When the (0001) NaW₃C₂N₂ surface (space group P6₃/mmc, no. 194) (slab: large) is calculated with learned potential, on a structure that it relaxed and DFT didn't, the MLIP adsorption energy of O (MLIP-relaxed structure, no DFT relaxation) is 0.82 eV.